We ran r²SCAN on rhombohedral WYN₃ (R3c) and found that its D_calc is 8.55 g/cm³, its energy above the convex hull of competing phases is 32 meV atom⁻¹ and its E_coh per atom is 6.47 eV per atom.
When Y2Te3 (Cmcm) is calculated with r²SCAN, the D_calc is 5.75 g/cm³, the energy above the convex hull of competing phases is 71 meV atom⁻¹ and the E_coh per atom is 4.64 eV per atom.
When orthorhombic GaPd₂Th (Pnma) is calculated with r²SCAN, the D_calc is 10.96 g/cm³, the energy above the convex hull of competing phases is -2 meV atom⁻¹, the E_coh per atom is 5.12 eV per atom and the DOS at the Fermi level is 0.42 per eV per atom.
We ran PBE on cubic Ir₂Hf (Fd3̄m) and found that its D_calc is 18.45 g/cm³, its energy above the convex hull of competing phases is 174 meV atom⁻¹, its E_coh per atom is 7.68 eV per atom and its DOS at the Fermi level is 0.91 per eV per atom.
We ran PBE on TiNiSi-type OsNbSi and found that its D_calc is 11.40 g/cm³, its energy above the convex hull of competing phases is -111 meV atom⁻¹, its E_coh per atom is 7.23 eV per atom and its DOS at the Fermi level is 0.72 per eV per atom.
When monoclinic CoMgLa₂O₆ (C2) is calculated with r²SCAN+U, the D_calc is 5.09 g/cm³ and the energy above the convex hull of competing phases is 178 meV atom⁻¹.
When Rb2AgSb (Cmcm) is calculated with r²SCAN+rVV10, the D_calc is 4.51 g/cm³, the energy above the convex hull of competing phases is -21 meV atom⁻¹ and the E_coh per atom is 2.37 eV per atom.
We ran r²SCAN on orthorhombic BiLiO₂ (Ibam) and found that its D_calc is 6.50 g/cm³, its energy above the convex hull of competing phases is 99 meV atom⁻¹ and its E_coh per atom is 3.89 eV per atom.
We ran r²SCAN on Co2BeSi (Fm-3m) and found that its D_calc is 6.85 g/cm³, its energy above the convex hull of competing phases is -70 meV atom⁻¹, its E_coh per atom is 4.98 eV per atom and its DOS at the Fermi level is 0.28 per eV per atom.
When cubic VTl₃Se₄ (I4̄3m) is calculated with r²SCAN+rVV10, the D_calc is 7.05 g/cm³, the energy above the convex hull of competing phases is -48 meV atom⁻¹ and the E_coh per atom is 3.48 eV per atom.
We ran PBE on RbRhS2 (R-3m) and found that its D_calc is 4.89 g/cm³, its energy above the convex hull of competing phases is -31 meV atom⁻¹ and its E_coh per atom is 3.89 eV per atom.
When orthorhombic Cr₂Te₂Cl (Pnma) is calculated with r²SCAN+rVV10, the D_calc is 5.53 g/cm³, the energy above the convex hull of competing phases is 54 meV atom⁻¹, the E_coh per atom is 3.46 eV per atom and the DOS at the Fermi level is 0.31 per eV per atom.
When RuPdP (P4/nmm) is calculated with r²SCAN, the D_calc is 9.01 g/cm³, the E_coh per atom is 5.18 eV per atom and the DOS at the Fermi level is 0.44 per eV per atom.
When hexagonal Be₂MoC₂ (P6₃/mmc) is calculated with PBE, the D_calc is 5.65 g/cm³, the energy above the convex hull of competing phases is -6 meV atom⁻¹, the E_coh per atom is 6.10 eV per atom and the DOS at the Fermi level is 0.01 per eV per atom.
When triclinic Sn₂InCsSe₆ (P1) is calculated with r²SCAN, the D_calc is 4.77 g/cm³, the energy above the convex hull of competing phases is -20 meV atom⁻¹ and the E_coh per atom is 3.22 eV per atom. In the lab, Sn2InCsSe6 (trigonal) shows a density of 5.02 g/cm³ (X-ray density).
When tetragonal Cu₂TlS₂ (I4/mmm) is calculated with r²SCAN, the D_calc is 6.82 g/cm³, the energy above the convex hull of competing phases is -10 meV atom⁻¹, the E_coh per atom is 3.50 eV per atom and the DOS at the Fermi level is 0.51 per eV per atom.
When hexagonal FeCsGeO₄ (P6₃) is calculated with r²SCAN, the D_calc is 4.26 g/cm³, the energy above the convex hull of competing phases is 15 meV atom⁻¹ and the E_coh per atom is 4.78 eV per atom.
We ran PBE on cubic AlYF₆ (Fm3̄m) and found that its D_calc is 2.96 g/cm³, its energy above the convex hull of competing phases is -17 meV atom⁻¹ and its E_coh per atom is 5.66 eV per atom.
When tetragonal LuOCl (P4/nmm) is calculated with r²SCAN+rVV10, the D_calc is 7.93 g/cm³, the energy above the convex hull of competing phases is 49 meV atom⁻¹ and the E_coh per atom is 6.32 eV per atom.
When monoclinic HgCuRb₂Br₆ (P2₁/c) is calculated with r²SCAN+rVV10, the D_calc is 4.86 g/cm³, the energy above the convex hull of competing phases is 14 meV atom⁻¹ and the E_coh per atom is 2.64 eV per atom.
We ran PBE0 on monoclinic Ta₂Zr₃Ca₄F₃₀ (C2/m) and found that its D_calc is 2.92 g/cm³.
We ran r²SCAN+rVV10 on CuCoBr4 (P-42c) and found that its D_calc is 4.44 g/cm³, its energy above the convex hull of competing phases is 83 meV atom⁻¹ and its E_coh per atom is 2.93 eV per atom.
We ran r²SCAN on rhombohedral Ni₃Fe (R3̄m) and found that its D_calc is 8.89 g/cm³, its energy above the convex hull of competing phases is 12 meV atom⁻¹, its E_coh per atom is 4.77 eV per atom and its DOS at the Fermi level is 0.59 per eV per atom.
We ran r²SCAN on cubic TiLuO₂ (Fm3̄m) and found that its D_calc is 9.92 g/cm³, its energy above the convex hull of competing phases is 929 meV atom⁻¹, its E_coh per atom is 5.90 eV per atom and its DOS at the Fermi level is 0.32 per eV per atom.
When LiIn (Fd-3m) is calculated with PBE, the D_calc is 4.92 g/cm³, the energy above the convex hull of competing phases is 22 meV atom⁻¹, the E_coh per atom is 2.23 eV per atom and the DOS at the Fermi level is 0.22 per eV per atom. When LiIn (Fd-3m) is measured, the density is 5.158 g/cm³ (single crystal, 293 K).
We ran r²SCAN+rVV10 on rhombohedral Th₃SbO₆ (R3m) and found that its D_calc is 9.10 g/cm³, its energy above the convex hull of competing phases is 84 meV atom⁻¹ and its E_coh per atom is 7.63 eV per atom.
When beta-VO₅S (Pnma) is calculated with r²SCAN+U, the D_calc is 3.29 g/cm³ and the energy above the convex hull of competing phases is -22 meV atom⁻¹. As measured, VO5S (α, P4/n) has a density of 3.36 g/cm³ (powder, X-ray density).
When rock-salt CsCl (Fm-3m) is calculated with PBE, the D_calc is 3.16 g/cm³, the energy above the convex hull of competing phases is -1269 meV atom⁻¹ and the E_coh per atom is 3.08 eV per atom. Experimentally, it has a density of 3.23 g/cm³ (halite type, high-temperature phase). Experimentally, CsCl (Pm-3m) has a cohesive energy of 3.27 eV per atom.
When Ba3Fe2O6 (I4/mmm) is calculated with r²SCAN+U, the D_calc is 5.98 g/cm³ and the energy above the convex hull of competing phases is -15 meV atom⁻¹.
We ran r²SCAN on spinel MgLu₂S₄ and found that its D_calc is 5.07 g/cm³ and its energy above the convex hull of competing phases is -13 meV atom⁻¹.
When MgSO4 (I-4) is calculated with PBE, the D_calc is 1.86 g/cm³, the energy above the convex hull of competing phases is 9 meV atom⁻¹ and the E_coh per atom is 4.75 eV per atom. Measurements on MgSO4 (orthorhombic) find a density of 2.93 g/cm³ (observed density). Measurements on MgSO4 (phase not stated) find a cohesive energy of 2708.1 kJ/mol (298.15 K, atomisation enthalpy at 298 K).
When monoclinic CoNa₂O₃ (C2/m) is calculated with r²SCAN+U, the D_calc is 4.21 g/cm³.